Simulation summary

r2SCAN+rVV10 gives Ag3AlTe3 (No. 14) an electric field gradient (EFG) V_zz at aluminum nuclei of -1.14 ×10²¹ V/m², a η of the EFG at Al of 0.46, an Al quadrupolar coupling magnitude of 4.03 MHz and a max. NQR freq. (Al) of 1.16 MHz.
DFT-HSE06 gives TlMnScF6 (P312) a theoretical minimum vertical gap between the valence and conduction bands of 5.56 eV and a bandgap calculated with spin–orbit coupling (SOC) of 5.21 eV.
DFT-r2SCAN gives Ni2TiIn (Fm-3m) a plasma frequency of 3.96 eV, a root-mean-square Fermi velocity of 3.09 ×10⁵ m/s and a ρ_0λ product of 10.3 ×10⁻¹⁶ Ω m².
r2SCAN+U gives In2MoSbO8 (No. 65) a B/G of 2.27, a compressional wave velocity of 6.92 km/s, a transverse elastic wave velocity v_t of 3.65 km/s, a v_m of 4.08 km/s, a Debye temperature of 528 K and an amorphous limit of the lattice thermal conductivity of 1.5 W/m-K.